First-principles data

When HfNbSi (space group P3m1) (on the lattice of HfMoSi) is calculated with LDA, the DOS within ~0.2 eV of E_F is 0.563 states/eV per atom and the average band velocity magnitude at E_F is 4.912 10⁵ m/s.